| Crystal | Space group | Case | Theory | Result |
|---|---|---|---|---|
| ZrTeSe | P-3m1 | - | r²SCAN | theoretical band gap 0.00 eV |
| Zr2NiPt | Pmc21 | - | optB88-vdW | density of states within about 0.2 eV of the Fermi level 0.809 states/eV per atom |
| Y$_{2}$Pt$_{3}$PdZn$_{2}$ | P3m1 | - | r²SCAN | elastic constant C33 183.9 GPa; elastic constant C44 44.46 GPa; Poisson's ratio (Hill average) 0.342; longitudinal speed of sound in a polycrystal 4.120 km/s; transverse speed of sound in a polycrystal 2.019 km/s; elastic Debye temperature 255.1 K |
| Ba4Ni | Fdd2 | +2% biaxial strain in the (001) plane, other dimensions held | r²SCAN | density of states within about 0.2 eV of the Fermi level 0.828 states/eV per atom; energy relative to the unstrained cell 2.559 meV/atom; mean in-plane stress, positive in tension 0.472 GPa |
| SrRh$_{2}$SiGe | P4/nmm | - | HISS | energy relative to the Cm structure 108.2 meV/atom |
| InAlPSb | P3m1 | - | r²SCAN | elastic Debye temperature 289.3 K |
| CuInSi$_{2}$O$_{6}$ | R3 | biaxial ε$_{∥}$ = -0.5%, (0001) plane | HSE | theoretical band gap 2.24 eV |
| W$_{3}$GaC$_{2}$ | P6$_{3}$/mmc | biaxial ε$_{∥}$ = -0.8%, (0001) plane | r²SCAN | strain normal to the (0001) plane 0.743 % |